Calculated properties

compound	theory	remark	ΔE_hop, easy direction [eV]	hopping diffusion barrier along the second easiest direction [eV]	barrier for replacement of a surface-layer atom by the adatom (exchange process) [eV]
manganese adatom on aluminum (110)	RPBE	the same calculation in r2SCAN+rVV10 missed its lab check on barriers; the adatom is metastable, as it's lower once it enters or rearranges the surface	0.557	1.235	0.380